Simulation summary

* hcp Ca [P6₃/mmc], initial structure: hcp: MEAM (force field) ΔE vs. FCC 5.02 meV atom⁻¹
* hexagonal close-packed Al: PET-OMAD-S (machine-learned potential) ΔE vs. FCC 27.87 meV atom⁻¹
* ε-Mn: MACE-MPA-0 (machine-learned potential) ΔE vs. FCC -26.76 meV atom⁻¹
* Cu [Im-3m]: GGA-PBE (remark: doubtful: it includes the strain energy of another functional's geometry) ΔE vs. FCC 40.91 meV atom⁻¹
* hexagonal close-packed Ir: MEAM (force field) ΔE vs. FCC 39.87 meV atom⁻¹
* bcc Pt: LDA (remark: doubtful: it includes the strain energy of another functional's geometry) ΔE vs. FCC 121.5 meV atom⁻¹
* bcc Ag: GGA-PBE (remark: doubtful: it includes the strain energy of another functional's geometry) ΔE vs. FCC 25.36 meV atom⁻¹
* body-centered cubic Au: EAM (force field) ΔE vs. FCC 20.55 meV atom⁻¹
* Nb: r²SCAN (remark: doubtful: it includes the strain energy of another functional's geometry) ΔE vs. FCC -325.6 meV atom⁻¹